Calculated properties

the Zr-Pd-Au compound ZrPd3Au3 (P63/m, no. 176) was studied in DFT (r2SCAN), where its average Bader volume of Zr equals 12.4 Å³, its average Bader volume of Pd equals 16.3 Å³ and its average Bader volume of Au equals 18.8 Å³.
Within DFT (r2SCAN), Hf2NbMn (P4/mmm) is found to have an average Bader volume of Hf of 17.6 Å³, an average Bader volume of Nb of 21.8 Å³ and an average Bader volume of Mn of 19.4 Å³.
Within DFT (r2SCAN), the Ta-Co-Rh compound Ta2Co2Rh (P4/mbm, no. 127) is found to have an average Bader volume of Ta of 13.0 Å³, an average Bader volume of Co of 12.9 Å³ and an average Bader volume of Rh of 17.7 Å³.
Within DFT (r2SCAN), Ca4PtGa3 (Pmm2) is found to have an average Bader volume of Ca of 15.8 Å³, an average Bader volume of Pt of 37.6 Å³ and an average Bader volume of Ga of 34.1 Å³.
Within DFT (r2SCAN), the Ca-Pd-In compound Ca3Pd2In3 (P-62m, no. 189) is found to have an average Bader volume of Ca of 14.2 Å³, an average Bader volume of Pd of 28.5 Å³ and an average Bader volume of In of 32.0 Å³.
the La-Au-Al compound La8AuAl2 (C2/m, no. 12) was studied in DFT (r2SCAN), where its average Bader volume of La equals 30.2 Å³, its average Bader volume of Au equals 36.1 Å³ and its average Bader volume of Al equals 35.4 Å³.
Within DFT (r2SCAN), the Sc-Ir-Ga compound Sc2Ir2Ga (Immm, no. 71) is found to have an average Bader volume of Sc of 10.7 Å³, an average Bader volume of Ir of 25.8 Å³ and an average Bader volume of Ga of 15.4 Å³.
the lead telluride Pb2Te3 (C2/c, no. 15) was studied in r2SCAN+rVV10, where its average Bader volume of Pb equals 27.8 Å³ and its average Bader volume of Te equals 38.2 Å³.
the cesium thallium bromide Cs5TlBr6 (C2/m, no. 12) was studied in r2SCAN+rVV10, where its average Bader volume of Cs equals 40.6 Å³, its average Bader volume of Tl equals 35.7 Å³ and its average Bader volume of Br equals 46.9 Å³.
the Y-Pd-Zn-Ga compound Y2PdZn3Ga4 (P-4m2, no. 115) was studied in DFT (r2SCAN), where its average Bader volume of Y equals 16.6 Å³, its average Bader volume of Pd equals 21.3 Å³, its average Bader volume of Zn equals 17.0 Å³ and its average Bader volume of Ga equals 18.6 Å³.
Within DFT (r2SCAN), the La-Ga-Al compound La3Ga5Al6 (Pmmn, no. 59) is found to have an average Bader volume of La of 23.3 Å³, an average Bader volume of Ga of 27.1 Å³ and an average Bader volume of Al of 14.8 Å³.
the actinium scandium molybdenum oxide Ac2ScMoO6 (P21/c, no. 14) was studied in r2SCAN+U, where its average Bader volume of Sc equals 8.1 Å³, its average Bader volume of Ac equals 20.8 Å³, its average Bader volume of Mo equals 11.9 Å³ and its average Bader volume of O equals 13.1 Å³.